Calculated properties

SiO2 on (1-100) GaN, O atom (bonded to 1 Si at 1.60 Å and 1 Ga at 1.83 Å with an angle of 124°; 3.6 Å from the defect's centre; 0.7 Å into the amorphous SiO2 from the interface) at an N vacancy with added 2 H (charge +1; 0.3 Å into the amorphous SiO2 from the interface) in a stack by r²SCAN ΔSCF on HSE06 geometries (remark: atoms' shifts narrowly missed their lab check; one small model of the interface; atoms move off their sites; a lower structure may be missing) => O 1s binding energy shift relative to the average inside the defect-free amorphous SiO2 -0.85 eV
beta-Ga2O3 in C2/m, C on O's site next to a vacancy of O, on the O site with 3 Ga neighbours at a mean 1.91 Å and the O site with 4 Ga neighbours at a mean 2.01 Å, net spin 0 μB at charge 0 and 1 μB at charge -1 by HISS (remark: one charge is never the lowest (negative U); this method missed its lab check) => acceptor ionization energy (0/-) 4.58 eV, (0/-) defect level below the bottom of the conduction band 0.81 eV